First-principles data

1. N in place of Si at the interface of PtSi(001) on Si(001), 0.84×10¹⁴ per cm²: DFT-HSE06 (remark: another sort of site lies lower; the Fermi level reaches a band edge; this method puts another site lower; an idealized interface; the same calculation in r2SCAN failed its lab check) ΔφBn, doped minus clean interface 0.13 eV
2. NiSi(001)/Si(001) interface with Te substituted for Si, 0.56×10¹⁴ per cm²: DFT-r2SCAN (remark: a nearly equal site gives another shift; an idealized interface; this method failed its lab check) ΔφBn, doped minus clean interface -0.07 eV
3. Cl as an interstitial at the interface of C54-TiSi2(311) on Si(111), 1.3×10¹⁴ per cm²: DFT-HSE06 (remark: another sort of site lies lower; an idealized interface; the same calculation in r2SCAN failed its lab check) ΔφBn, doped minus clean interface -0.01 eV
4. Pd(001) contact on GaN(0001) with N replaced by Se at the interface, 1.42×10¹⁴ per cm²: DFT-HSE06 (remark: a coarse k-mesh; a lone dopant may differ; an idealized interface; the same calculation in r2SCAN failed its lab check on Si and Ge) ΔφBn, doped minus clean interface -0.21 eV
5. S in place of N at the interface of Pt(001) on GaN(0001), 1.42×10¹⁴ per cm²: DFT-r2SCAN (remark: a lone dopant may differ; an idealized interface; this method failed its lab check on Si and Ge) ΔφBn, doped minus clean interface -0.21 eV
6. C in place of Si at the interface of WSi2(110) on Si(111), 1.95×10¹⁴ per cm²: DFT-r2SCAN (remark: a lone dopant may differ; an idealized interface; this method failed its lab check) ΔφBn, doped minus clean interface 0.31 eV
7. substitutional Se on the Si site at the MoSi2(001)/Si(110) interface, 0.8×10¹⁴ per cm²: DFT-r2SCAN (remark: an idealized interface; this method failed its lab check) ΔφBn, doped minus clean interface -0.04 eV
8. Pd(001) contact on GaAs(001) with As replaced by Te at the interface, 1.56×10¹⁴ per cm²: DFT-HSE06 (remark: a coarse k-mesh; a lone dopant may differ; an idealized interface; the same calculation in r2SCAN failed its lab check on Si and Ge) ΔφBn, doped minus clean interface -0.15 eV
9. PtSi(001)/Si(001) interface with P substituted for Si, 0.84×10¹⁴ per cm²: DFT-HSE06 (remark: an idealized interface; the same calculation in r2SCAN failed its lab check) ΔφBn, doped minus clean interface -0.25 eV
10. substitutional Sb on the Si site at the TiSi(010)/Si(110) interface, 0.8×10¹⁴ per cm²: DFT-r2SCAN (remark: an idealized interface; this method failed its lab check) ΔφBn, doped minus clean interface 0.00 eV
11. H as an interstitial at the interface of TiN(001) on Si(001), 1.35×10¹⁴ per cm²: DFT-r2SCAN (remark: an idealized interface; this method failed its lab check) ΔφBn, doped minus clean interface -0.02 eV
12. P substituting for Ge or Si at the NiSi0.5Ge0.5(010)/Si0.5Ge0.5(001) interface, 1.62×10¹⁴ per cm²: DFT-HSE06 (remark: an idealized interface; the same calculation in r2SCAN failed its lab check) ΔφBn, doped minus clean interface -0.02 eV
13. Pt in place of Ti at the interface of C54-TiSi2(311) on Si(111), 1.3×10¹⁴ per cm²: DFT-r2SCAN (remark: another sort of site lies lower; an idealized interface; this method failed its lab check) ΔφBn, doped minus clean interface 0.03 eV
14. interfacial F interstitial in C54-TiSi2(010) on Si(001), 1.35×10¹⁴ per cm²: DFT-HSE06 (remark: another sort of site lies lower; an idealized interface; the same calculation in r2SCAN failed its lab check) ΔφBn, doped minus clean interface -0.10 eV
15. substitutional Te on the Si site at the MoSi2(110)/Si(001) interface, 0.56×10¹⁴ per cm²: DFT-r2SCAN (remark: an idealized interface; this method failed its lab check) ΔφBn, doped minus clean interface -0.15 eV
16. H in an interstitial site at the interface between WSi2(110) and the Si(111) substrate, 0.49×10¹⁴ per cm²: DFT-r2SCAN (remark: another sort of site lies lower; a nearly equal site gives another shift; an idealized interface; this method failed its lab check) ΔφBn, doped minus clean interface -0.07 eV
17. W_Ti at the Ti5Si3(0001)/Si(111) interface, 0.49×10¹⁴ per cm²: DFT-r2SCAN (remark: an idealized interface; this method failed its lab check) ΔφBn, doped minus clean interface -0.01 eV
18. Pt_Ti substitutional impurity at the interface between TiN(111) and 4H-SiC(0001), 3.05×10¹⁴ per cm²: DFT-r2SCAN (remark: a lone dopant may differ; an idealized interface; this method failed its lab check on Si and Ge) ΔφBn, doped minus clean interface -0.44 eV
19. TiN(001)/Si(001) interface with Sb substituted for Si, 1.35×10¹⁴ per cm²: DFT-HSE06 (remark: a nearly equal site gives another shift; a coarse k-mesh; a lone dopant may differ; an idealized interface; the same calculation in r2SCAN failed its lab check) ΔφBn, doped minus clean interface 0.22 eV
20. substitutional Se on the Si site at the TiSi(001)/Si(111) interface, 1.95×10¹⁴ per cm²: DFT-HSE06 (remark: a lone dopant may differ; an idealized interface; the same calculation in r2SCAN failed its lab check) ΔφBn, doped minus clean interface -0.16 eV
21. Pt(001) contact on GaAs(001) with Ga replaced by Sn at the interface, 1.56×10¹⁴ per cm²: DFT-r2SCAN (remark: a lone dopant may differ; an idealized interface; this method failed its lab check on Si and Ge) ΔφBn, doped minus clean interface 0.13 eV
22. P in place of Si at the interface of NiSi(212) on Si(001), 1.69×10¹⁴ per cm²: DFT-r2SCAN (remark: a nearly equal site gives another shift; an idealized interface; this method failed its lab check) ΔφBn, doped minus clean interface -0.14 eV
23. NiSi(001)/Si(001) interface with Sn substituted for Si, 1.12×10¹⁴ per cm²: DFT-r2SCAN (remark: an idealized interface; this method failed its lab check) ΔφBn, doped minus clean interface -0.03 eV
24. Pd(001) contact on GaAs(001) with Ga replaced by Al at the interface, 1.56×10¹⁴ per cm²: DFT-HSE06 (remark: a coarse k-mesh; an idealized interface; the same calculation in r2SCAN failed its lab check on Si and Ge) ΔφBn, doped minus clean interface 0.00 eV
25. substitutional Bi on the Ge site at the NiGe(101)/Ge(111) interface, 0.9×10¹⁴ per cm²: DFT-r2SCAN (remark: an idealized interface; this method failed its lab check) ΔφBn, doped minus clean interface 0.02 eV
26. Ir in place of Ni at the interface of NiSi0.5Ge0.5(010) on Si0.5Ge0.5(001), 1.62×10¹⁴ per cm²: DFT-r2SCAN (remark: the Fermi level reaches a band edge; an idealized interface; this method failed its lab check) ΔφBn, doped minus clean interface 0.02 eV
27. B_Si at the Ti(0001)/4H-SiC(0001) interface, 3.05×10¹⁴ per cm²: DFT-r2SCAN (remark: a lone dopant may differ; an idealized interface; this method failed its lab check on Si and Ge) ΔφBn, doped minus clean interface 0.06 eV
28. Pt(001) contact on GaN(0001) with N replaced by P at the interface, 1.42×10¹⁴ per cm²: DFT-HSE06 (remark: carriers limit the shift; a coarse k-mesh; a lone dopant may differ; an idealized interface; the same calculation in r2SCAN failed its lab check on Si and Ge) ΔφBn, doped minus clean interface -1.16 eV
29. substitutional Te on the Si site at the Ti5Si3(10-11)/Si(001) interface, 1.69×10¹⁴ per cm²: DFT-HSE06 (remark: a lone dopant may differ; an idealized interface; the same calculation in r2SCAN failed its lab check) ΔφBn, doped minus clean interface 0.07 eV
30. Ti3SiC2(0001)/4H-SiC(0001) contact with P replacing Si at the interface, 3.05×10¹⁴ per cm²: DFT-r2SCAN (remark: carriers limit the shift; an idealized interface; this method failed its lab check on Si and Ge) ΔφBn, doped minus clean interface -0.60 eV
31. N in place of Si at the interface of Al(001) on Si(001), 0.42×10¹⁴ per cm²: DFT-r2SCAN (remark: another sort of site lies lower; an idealized interface; this method failed its lab check) ΔφBn, doped minus clean interface -0.03 eV
32. interfacial O interstitial in C54-TiSi2(010) on Si(001), 1.35×10¹⁴ per cm²: DFT-r2SCAN (remark: an idealized interface; this method failed its lab check) ΔφBn, doped minus clean interface -0.01 eV